{"formula": "Mn9SiGe2", "sg": "P-3m1", "xc": "SOGGA11", "average volume per atom [Å³ per atom]": 12.6}
{"formula": "BaLaTe₂", "sg": "No. 166", "xc": "DFT-PBEsol", "average volume per atom [Å³ per atom]": 36.4}
{"formula": "HfZr₂Ga₂", "sg": "No. 127", "xc": "PET-OMat-S (machine-learned potential)", "enthalpy of formation [eV per atom]": -0.53}
{"formula": "Nb3Ru4Al", "sg": "P4/mmm", "case": "(110) surface, 10.8 Å film", "xc": "HISS", "workfunction [eV]": 4.56}
{"formula": "Ca₂BiTaO₆", "sg": "No. 148", "xc": "GAM", "calculated widest DOS gap near the Fermi level E_F [eV]": 2.531, "calculated occupied-unoccupied gap [eV]": 2.531}
{"formula": "FrMnBr3", "sg": "P63/mmc", "xc": "HSE12s", "remark": "not the ground state", "reciprocal of the direction-averaged inverse hole effective mass [m₀]": 1.171, "maximum atom-resolved spin moment [μ_B]": 4.709}
{"formula": "Au₂ZnAgPd₄In₄", "sg": "No. 8", "xc": "BEEF-vdW", "remark": "doubtful: the cell and its end members may not have kept one structure", "mixing energy relative to AuAgPd₂In₂ and AuZnPd₂In₂ in the P3m1 structure [meV/atom]": -1.497}
{"formula": "NiTa2S6", "sg": "C2/m", "xc": "HSE12s", "remark": "doubtful", "calculated band-gap energy [eV]": 0.39}
{"formula": "Ga₅NPAs₃", "sg": "No. 44", "xc": "DFT-HSE06", "calculated E_g (direct) [eV]": 0.837}
{"formula": "SnSi₅N₈", "sg": "No. 216", "xc": "DFT-HSE06", "average volume per atom [Å³ per atom]": 9.0}
{"formula": "SrAg₂SnS₂Se₂", "sg": "No. 5", "xc": "PET-OMAD-S (machine-learned potential)", "average volume per atom [Å³ per atom]": 24.4}
{"formula": "(0 0 1)-oriented Pb₂CdS₃ surface", "sg": "No. 71", "case": "12.1 Å thick", "xc": "DFT-r2SCAN", "calculated E_g (direct) [eV]": 1.730}
{"formula": "MgScSe₂", "sg": "No. 160", "case": "substitutional P impurity at the Se site (site 1 of 2), 1 of 14 replaced", "xc": "DFT-HSE06", "density of electronic states g(E) within roughly 0.4 eV on either side of the Fermi level [states/eV per atom]": 0.401}
{"formula": "(0 0 1)-oriented Nb₄Au surface", "sg": "No. 12", "case": "5.4 Å thick", "xc": "DFT-HSE06", "density of electronic states g(E) within roughly 0.2 eV on either side of the Fermi level [states/eV per atom]": 0.716}
{"formula": "(0 1 0)-oriented RbCl₂F surface", "sg": "No. 8", "case": "4.6 Å thick", "xc": "DFT-HSE06", "surface energy σ [J m⁻²]": 0.09}
{"formula": "copper niobate (CuNb₂O₆)", "sg": "No. 2", "xc": "DFT-PBEsol", "remark": "not the ground state", "min. optical phonon freq. at Γ (imag. as negative) [cm⁻¹]": 122.8}
{"formula": "Zr₂TiVTe₈", "sg": "No. 12", "xc": "PBEsol+DMFT", "maximum long-time d-shell magnetic moment in the paramagnetic phase [μ_B]": 1.852, "largest equal-time local magnetic moment of any d shell [μ_B]": 2.446, "quasi-particle mass in units of the bare band mass": 2.612}
{"formula": "ScZn₂Ga₂", "sg": "No. 139", "case": "substitutional Al impurity at the Ga site, 1 of 10 replaced", "xc": "DFT-PBEsol", "substitution energy [eV]": 0.33}
{"formula": "(1 0 0)-oriented Hg₂ZnO₃ surface", "sg": "No. 36", "case": "5.3 Å thick", "xc": "EV93", "E_vac − E_CBM [eV]": 3.08}
{"formula": "ZrTi₂Ni₉", "sg": "No. 12", "case": "substitutional Mg impurity at the Ti site, 1 of 6 replaced", "xc": "SG4", "density of electronic states g(E) within roughly 0.4 eV on either side of the Fermi level [states/eV per atom]": 0.746}
{"formula": "EuIrSn2", "sg": "Cmcm", "case": "(001) surface, 3.7 Å film", "xc": "DFT-r2SCAN", "density of electronic states g(E) within roughly 0.2 eV on either side of the Fermi level [states/eV per atom]": 0.872, "spin polarization near the Fermi level [%]": 22.23, "maximum atom-resolved spin moment [μ_B]": 6.876}
{"formula": "ScTeSe", "sg": "Cmcm", "xc": "MACE-MPA-0 (machine-learned potential)", "average volume per atom [Å³ per atom]": 27.2}
{"formula": "(1 0 0)-oriented Ca₂Au₂Cu surface", "sg": "No. 71", "case": "4.2 Å thick", "xc": "TM", "remark": "doubtful", "workfunction [eV]": 3.35}
{"formula": "coulsonite (FeV₂O₄)", "xc": "v2-sregTM", "density of electronic states g(E) within roughly 0.4 eV on either side of the Fermi level [states/eV per atom]": 0.684, "maximum atom-resolved spin moment [μ_B]": 3.424}